Computed values

compound  symmetry  case  theory  result
Ni9ZnGa8  P-31m  interstitial H  DFT-r2SCAN  binding energy of one added H atom -0.89 eV; volume that one added H atom takes up 3.9 Å³; change of the cell's net moment with one H atom added 0.00 μB
Mn₆Si₂B  P6̄2m  -  DFT-r2SCAN  volume 12.0 Å³/atom
Sc2Ir3Al9  C2/c  -  DFT-r2SCAN  bulk modulus 145 GPa
CsBiHf₂S₆  C2/m  -  r²SCAN+rVV10  shear modulus 14 GPa; Young's modulus 36 GPa
Ba₆Sn₇S₂₀  C2/c  -  r²SCAN+rVV10  formation energy -1.28 eV/atom
Ni₁₆Si₇PoO₃₂  Cm  -  r²SCAN+U  formation energy -1.88 eV/atom
HfVSi2  Pbam  dilute Cu solute  DFT-r2SCAN  heat of solution of Cu -0.06 eV; heat of solution of Cu at saturation 0.23 eV; change of volume by one atom of Cu -3.2 Å³; excess of the heat at saturation over that from the element 0.28 eV
PrPd₃Be₂  C2/m  -  DFT-r2SCAN  density 8.34 g/cm³; energy above competing phases 110 meV/atom; states at Fermi level 0.40 per eV per atom